Simulation summary

According to LAK on r2SCAN geometries, a Ga atom (neighbours O at 1.81, 1.85, 1.89 and 1.90 Å; nearest metal Ga at 2.91 Å; 4.27 Å from the defect) at an O vacancy (charge +1; the missing O was bonded to 3 Ga; nearest metals Ga at 1.8 Å, Ga at 1.9 Å, Ga at 2.6 Å, Ga at 3.1 Å and Ga at 3.5 Å) in amorphous Ga2O3 (remark: a learned potential made the glass; this form is never the stable one in HSE06) has a net s spin on the atom (in its PAW sphere) of 0.006 electrons, a net p spin on the atom (in its PAW sphere) of 0.007 electrons and a net d spin on the atom (in its PAW sphere) of 0.001 electrons.